DFT results

At the LDA level, CSi4 [Imm2] shows a density of states within about 0.2 eV of the Fermi level of 0.056 states/eV per atom. According to GGA-PBEsol, orthorhombic Pb3Fe2Mn [No. 65] has a density of states within about 0.2 eV of the Fermi level of 0.744 states/eV per atom, a spin polarisation near the Fermi level of 8.28 %, a shear modulus (Hill average) of 45.61 GPa, a Young's modulus (Hill average) of 115.2 GPa, a largest spin moment on one atom of 2.785 μB and a Poisson's ratio (Hill average) of 0.263. According to LDA, tetragonal InNiLa2Mg [No. 123] (shear strain of +1.5% between the [110] and [001] directions) has a density of states within about 0.2 eV of the Fermi level of 0.814 states/eV per atom. At the GGA-PBEsol level, Ru5Co2Ni [R-3m] shows a density of states within about 0.2 eV of the Fermi level of 1.348 states/eV per atom, a spin polarisation near the Fermi level of 1.03 % and a largest spin moment on one atom of 0.975 μB.